Computed values

With mBJ, we obtain for ordered Hg0.75Zn0.25Te in Pc, #7 a calculated band gap E_g of 0.4 eV.